{"compound": "intermediate in the aqueous oxidation of the Si-Si bond of SiH(SiH3)(OH)-SiH3 (a cluster model of silicon) by H2O2 with F⁻", "system": "3 further explicit waters, etchant at 1 mol/L, its parts already together, multistep oxidation; at this point: adduct", "method": "B3LYP-D4/C-PCM", "Si-Si bond distance (bond to the leaving group) [Å]": 2.363}
{"compound": "first transition state in the aqueous oxidation of the Si-Si bond of SiH(OH)-SiH2 in the ring SiH(OH)(SiH2)5 (a cluster model of amorphous silicon) by HO2⁻", "system": "3 further explicit waters, etchant at 1 mol/L, multistep oxidation; at this point: Si-O forms", "method": "B3LYP-D4/C-PCM", "Si-Si bond distance (bond to the leaving group) [Å]": 2.348, "abs(ν_imag) [1/cm]": 63, "forming Si–O bond distance [Å]": 2.491, "∠(incoming group···central atom–leaving group) [°]": 79}
{"compound": "second intermediate on the aqueous F⁻ pathway for breaking the Si-Si bond of the Si(SiH3)(OH)2-SiH3 silicon cluster", "system": "4 further explicit waters, etchant at 1 mol/L, associative path; at this point: with the bond broken and a new group on the center", "method": "B3LYP-D4/C-PCM", "Si-Si bond distance (bond to the leaving group) [Å]": 4.190, "silicon–fluorine distance in the new bond [Å]": 1.630, "entering group–reaction centre–leaving group bond angle [°]": 115}
{"compound": "the third transition state in the aqueous cleavage of the Si-Si bond of SiH(SiH3)2-SiH3 (a cluster model of silicon) by OH⁻", "system": "6 further explicit waters, etchant at 1 mol/L, associative path; at this point: H transfer", "method": "B3LYP-D4/C-PCM", "Si-Si bond distance (bond to the leaving group) [Å]": 4.094, "abs(ν_imag) [1/cm]": 899}